We ran GGA-PBEsol on a neutral Si vacancy (3-fold site) in Sc3Si5 in P31m (24-atom cell, Sc-rich) and found that its formation energy E_f is 0.08 eV.
When a neutral boron monovacancy (VB) in B2Co3Mn in Fmm2, no. 42 (36-atom supercell, elemental reference states) is calculated with MACE-MPA-0 (machine-learned potential), the formation energy E_f is 1.53 eV.
We ran GGA-PBEsol on a neutral Sr-on-Co antisite in Sr3CoIrO6 in R-3c (44-atom cell, from the pure elements) (remark: doubtful: the run may have ended in a false, metastable or unconverged electronic or spin state) and found that its formation energy E_f is -3.42 eV.
We ran r2SCAN meta-GGA on a neutral aluminum-on-gallium antisite (AlGa) in AlGa6InN8 in F-43m, no. 216 (32-atom supercell, elemental reference states) and found that its formation energy E_f is -1.96 eV.